DFT results

alpha-Sr2VO4, (110) biaxial strain, ε = +1.5%
functional: vdW-DF-cx
density of states within about 0.2 eV of the Fermi level: 0.315 states/eV per atom
spin polarisation near the Fermi level: 83.39 %
largest spin moment on one atom: 0.762 μB

purple gold (AuAl2), at a pressure of 16 GPa
functional: PBE
density of states within about 0.2 eV of the Fermi level: 0.278 states/eV per atom
mean Fermi velocity: 11.28 10⁵ m/s

HfTi2NiSi4 (space group Pm), (100) biaxial strain, ε = -0.75%
functional: r2SCAN
density of states within about 0.2 eV of the Fermi level: 0.537 states/eV per atom
energy relative to the unstrained cell: 1.318 meV/atom
mean in-plane stress, positive in tension: -1.698 GPa

K2Br3 (space group R-3c)
functional: r2SCAN
density of states within about 0.2 eV of the Fermi level: 1.060 states/eV per atom

B2 NiAl
functional: r2SCAN
density of states within about 0.2 eV of the Fermi level: 0.400 states/eV per atom

Mg2ScTa (space group Pmm2), +1.6% biaxial strain in the (001) plane
functional: LDA
density of states within about 0.2 eV of the Fermi level: 0.858 states/eV per atom
energy relative to the unstrained cell: 3.130 meV/atom
mean in-plane stress, positive in tension: 1.877 GPa

TaSi (space group Pnma)
functional: LAK
density of states within about 0.2 eV of the Fermi level: 0.450 states/eV per atom

Sn3C (space group Pmn2_1)
functional: PBEsol
density of states within about 0.2 eV of the Fermi level: 0.411 states/eV per atom

NiCu (space group Pm-3m)
functional: PBE
remark: doubtful
density of states within about 0.2 eV of the Fermi level: 1.214 states/eV per atom
spin polarisation near the Fermi level: -44.09 %

Pb3O2S (space group P-3m1)
functional: PBEsol
density of states within about 0.2 eV of the Fermi level: 0.028 states/eV per atom

Zr3CN (space group R3m)
functional: SCAN
density of states within about 0.2 eV of the Fermi level: 0.646 states/eV per atom

Fe5Pt3Ni2 (space group P4/mmm)
functional: PBEsol
density of states within about 0.2 eV of the Fermi level: 0.699 states/eV per atom
spin polarisation near the Fermi level: -45.29 %
largest spin moment on one atom: 2.762 μB

cubic MoC (space group Fm-3m)
functional: PBE
density of states within about 0.2 eV of the Fermi level: 0.645 states/eV per atom
mean Fermi velocity: 5.786 10⁵ m/s
shear modulus (Hill average): 159.6 GPa
Young's modulus (Hill average): 413.0 GPa
elastic constant C11: 660.3 GPa
elastic constant C12: 171.7 GPa

NbMo3C2N2 (space group P3m1), +3.6% biaxial strain in the (0001) plane, other dimensions held
functional: r2SCAN
density of states within about 0.2 eV of the Fermi level: 0.303 states/eV per atom
energy relative to the unstrained cell: 62.46 meV/atom
mean in-plane stress, positive in tension: 24.11 GPa

NiAs-type PdTe
functional: r2SCAN
density of states within about 0.2 eV of the Fermi level: 0.492 states/eV per atom
mean Fermi velocity: 5.900 10⁵ m/s

ZrSi2 (space group I4/mmm)
functional: LDA
density of states within about 0.2 eV of the Fermi level: 0.817 states/eV per atom
mean Fermi velocity: 4.498 10⁵ m/s

PtSi (space group P63/mmc)
functional: r2SCAN
density of states within about 0.2 eV of the Fermi level: 0.326 states/eV per atom
mean Fermi velocity: 9.788 10⁵ m/s
energy relative to the Pnma structure: 96.72 meV/atom

W2Re (space group Fmmm), (001) biaxial strain, ε = +1%
functional: PBEsol
density of states within about 0.2 eV of the Fermi level: 0.773 states/eV per atom
mean Fermi velocity: 6.584 10⁵ m/s
energy relative to the unstrained cell: 5.178 meV/atom
mean in-plane stress, positive in tension: 5.306 GPa

Pd4SiGe3 (space group Pm)
functional: PBEsol
density of states within about 0.2 eV of the Fermi level: 0.246 states/eV per atom

full-Heusler LiIrGa2
functional: r2SCAN
density of states within about 0.2 eV of the Fermi level: 0.357 states/eV per atom
mean Fermi velocity: 8.745 10⁵ m/s

Hf6BSn2 (space group P-62m)
functional: LAK
density of states within about 0.2 eV of the Fermi level: 0.406 states/eV per atom

Cu4Al3 (space group C2/m)
functional: PBEsol
density of states within about 0.2 eV of the Fermi level: 0.253 states/eV per atom

Pd2GeSi (space group P2_1/m), uniaxial strain ∥ [010]: +2.25%
functional: PBE
density of states within about 0.2 eV of the Fermi level: 0.273 states/eV per atom

TiNbN2 (space group P4/mmm)
functional: rev-vdW-DF2
density of states within about 0.2 eV of the Fermi level: 0.449 states/eV per atom
mean Fermi velocity: 8.107 10⁵ m/s